DFT results

formula & space group & system & method & result \\
\hline
copper selenate (CuSeO$_4$) & Cmcm, orthorhombic & under uniaxial strain of -0.75% in the [100] direction & SevenNet-0 (machine-learned potential) & atomic volume 12.6 Å^3/atom \\
In3P2As & Imm2 & - & PBEsol+D3 & longitudinal sound speed in the polycrystalline material 4.513 km s⁻¹; polycrystalline shear wave velocity 2.400 km s⁻¹; elastic Debye temperature θ$_D$ 268.5 K \\